Task: estimate the DFT-HSE06 result for a complex of a Cl-for-O substitution and a Zn-for-Al substitution (Cl_{O}–Zn_{Al}) in α-alumina (space group R3̄c) (charge +1, spin 1/2, about C1 symmetry, nucleus: Al with 6 O at 1.85 to 1.96 Å, 1.96 Å from the atom with the most spin) (remark: the isotropic part lacks core polarization).
Answer: ²⁷Al principal hyperfine constant A_ii (smallest in magnitude) -13.0 MHz, aluminum-27 A-tensor principal value ranked second by magnitude -15.7 MHz and largest-magnitude principal component of A(²⁷Al) -15.8 MHz

Q: What does r2SCAN+rVV10 give for the clean Au(111) surface after uptake of 13.7 F atoms/nm² (0.87 nm^2 surface supercell) (remark: a rebuilt layer, which a real surface needn't reach)?
A: The number of severed backbonds in the slab cell is 19.

Task: estimate the r2SCAN+rVV10 result for a free-standing (111) film of 6 cation layers cut from monoclinic (P21/c) ZrO2 (bare, doped with 2 N for O and 1 O vacancy per 49 Å² cell, dopants in the outermost cation layer) (remark: not checked against measurements).
Answer: average bond-vector change from doping in cation layer 1, counting from the doped side 0.41 Å, average bond-vector change from doping in cation layer 2, counting from the doped side 0.11 Å, average bond-vector change from doping in cation layer 3, counting from the doped side 0.03 Å, average bond-vector change from doping in cation layer 4, counting from the doped side 0.01 Å, average bond-vector change from doping in cation layer 5, counting from the doped side 0.01 Å and average bond-vector change from doping in cation layer 6, counting from the doped side 0.00 Å

Task: estimate the r2SCAN ΔSCF on HSE06 geometries result for a Zn atom (bonded to 4 O at 1.86 to 2.02 Å; 2.0 Å from the defect's centre; 1.9 Å into the amorphous In3GaZn2O8 from the interface) at N on O's site with added H (charge +5; spin moment 1 μB; 1.8 Å into the amorphous In3GaZn2O8 from the interface) in a stack of amorphous In₃GaZn₂O₈ capped with amorphous HfO₂ (remark: atoms' shifts narrowly missed their lab check; one small model of the interface; the mean of any spin-split line; includes a wider rearrangement of the stack; atoms move off their sites).
Answer: Zn 2p binding energy shift relative to the average inside the defect-free amorphous In₃GaZn₂O₈ 0.94 eV